Q: What does r2SCAN+rVV10 with HSE06 band edges give for Au on the Cd site (Au_Cd) in wurtzite cadmium sulfide (chemical potentials referenced to the elemental phases) (remark: not checked against measurements)?
A: The energy of defect formation with the Fermi level at the gap centre is 2.70 eV and the ground-state defect charge for EF − EV = Eg/2 is -1 e.

Task: estimate the r2SCAN with HSE06 band edges result for N on the O site (N_O) in orthorhombic perovskite lead zirconate in Pbam, #55 (4f site, 2 Zr neighbours at a mean 2.05 Å, elemental reservoirs) (remark: not checked against measurements).
Answer: energy of defect formation with the Fermi level at the gap centre 4.37 eV and ground-state defect charge for EF − EV = Eg/2 -1 e

Task: estimate the HSE06 result for Cu on the La site (Cu_La) in A-type lanthanum oxide (chemical potentials referenced to the elemental phases) (remark: a hybrid suits this metal reservoir poorly; not checked against measurements).
Answer: energy of defect formation with the Fermi level at the gap centre 7.42 eV, ground-state defect charge for EF − EV = Eg/2 -2 e, formation energy at the VBM for charge state +3 5.38 eV, formation energy at the VBM for charge state +2 6.23 eV, formation energy at the VBM for charge state +1 7.39 eV and formation energy at the VBM for charge state 0 8.67 eV

Q: What does HSE06 give for Cl on the As site (Cl_As) in luzonite-type Ga0.75Al0.25As (atomically ordered alloy, each species in equilibrium with its pure elemental phase) (remark: not checked against measurements)?
A: The energy of defect formation with the Fermi level at the gap centre is 0.93 eV, the ground-state defect charge for EF − EV = Eg/2 is 2 e, the formation energy at the VBM for charge state +2 is -0.74 eV and the formation energy at the VBM for charge state 0 is 1.62 eV.

Q: What does HSE06 give for Re on Al's site in rhombohedral LaAlO3 in R-3c (with the pure elements as reservoirs) (remark: a hybrid suits this metal reservoir poorly; not checked against measurements)?
A: The energy of defect formation with the Fermi level at the gap centre is 5.40 eV, the ground-state defect charge for EF − EV = Eg/2 is 1 e, the formation energy at the VBM for charge state +4 is -2.85 eV, the formation energy at the VBM for charge state +3 is -1.52 eV, the formation energy at the VBM for charge state +2 is 0.32 eV and the formation energy at the VBM for charge state +1 is 2.66 eV.

Task: estimate the rev-vdW-DF2 with HSE06 band edges result for Au on the B site (Au_B) in zincblende boron phosphide in F-43m, #216 (chemical potentials referenced to the elemental phases) (remark: not converged with the cell's size; not checked against measurements).
Answer: energy of defect formation with the Fermi level at the gap centre 4.96 eV and ground-state defect charge for EF − EV = Eg/2 0.00 e

Q: What does rev-vdW-DF2 with HSE06 band edges give for interstitial Al in MgZn3Se4 in P-43m (an ordered alloy, with the pure elements as reservoirs) (remark: a lower state may be missing; the guest may have taken a host atom's site; not checked against measurements)?
A: The energy of defect formation with the Fermi level at the gap centre is 1.83 eV and the ground-state defect charge for EF − EV = Eg/2 is 1 e.

Q: What does HSE06 give for Sc on the Sb site (Sc_Sb) in BiSbTe3 in P2/m, #10 (atomically ordered alloy, each species in equilibrium with its pure elemental phase) (remark: an unsure finite-size correction; a hybrid suits this metal reservoir poorly; not checked against measurements)?
A: The energy of defect formation with the Fermi level at the gap centre is -3.26 eV, the ground-state defect charge for EF − EV = Eg/2 is 0.00 e and the formation energy at the VBM for charge state 0 is -3.26 eV.

Task: estimate the HSE06 result for Bi on Zn's site in MgZnSe2 in P-4m2 (an ordered alloy, with the pure elements as reservoirs) (remark: not checked against measurements).
Answer: energy of defect formation with the Fermi level at the gap centre 2.23 eV, ground-state defect charge for EF − EV = Eg/2 1 e, formation energy at the VBM for charge state +1 0.76 eV, formation energy at the VBM for charge state 0 3.00 eV and formation energy at the VBM for charge state -1 5.64 eV

Q: What does rev-vdW-DF2 with HSE06 band edges give for Ce on Ge's site in alpha-quartz GeO2 in P3121 (with the pure elements as reservoirs) (remark: not converged with the cell's size; not checked against measurements)?
A: The energy of defect formation with the Fermi level at the gap centre is -3.81 eV and the ground-state defect charge for EF − EV = Eg/2 is 0.00 e.

Q: What does HSE06 give for Na on the Ga site (Na_Ga) in ordered Ga0.125Al0.875N in Cm, #8 (atomically ordered alloy, each species in equilibrium with its pure elemental phase) (remark: not checked against measurements)?
A: The energy of defect formation with the Fermi level at the gap centre is 4.04 eV, the ground-state defect charge for EF − EV = Eg/2 is -2 e, the formation energy at the VBM for charge state +1 is 5.26 eV, the formation energy at the VBM for charge state 0 is 6.11 eV, the formation energy at the VBM for charge state -1 is 7.43 eV and the formation energy at the VBM for charge state -2 is 9.27 eV.

Task: estimate the HSE06 result for interstitial C in α-SnO in P4/nmm (with the pure elements as reservoirs) (remark: an unsure finite-size correction; a lower state may be missing; not checked against measurements).
Answer: energy of defect formation with the Fermi level at the gap centre 4.08 eV, ground-state defect charge for EF − EV = Eg/2 2 e and formation energy at the VBM for charge state +2 3.75 eV